Computed values

ordered AlP0.6As0.4, (010) film, ~8 Å slab cut parallel to {110} of the cubic parent structure, with Sb occupying the outermost As sites / HSE06 / valence band maximum below the vacuum level 5.87 eV
monoclinic Pb3CdSnTe5 (space group Cm, #8), (010) surface plane, 6.7-Å-thick slab / r2SCAN / valence band maximum below the vacuum level 4.74 eV
rhombohedral Ca2LaBiO6 (space group R-3, #148), (11-20) surface plane, 12.0-Å-thick slab / PBEsol / valence band maximum below the vacuum level 5.60 eV
orthorhombic Ag2S3 (space group Fdd2, #43), (100) surface plane, 6.0-Å-thick slab / PBEsol / valence band maximum below the vacuum level 5.57 eV
CsLiCdO2 (space group P-1), (010) surface, 22.5 Å film / SCAN+rVV10 / valence band maximum below the vacuum level 3.87 eV
SnGeSTe (space group Pm), sheet, 1 layer / SCAN+rVV10 (remark: doubtful) / valence band maximum below the vacuum level 4.76 eV
monoclinic ZnBi2F8 (space group C2/m, #12), (010) surface plane, 7.3-Å-thick slab / WC / valence band maximum below the vacuum level 7.59 eV
CeTi2O6 (space group P-31m), (11-20) surface, 10.1 Å film / HSE06 / valence band maximum below the vacuum level 8.12 eV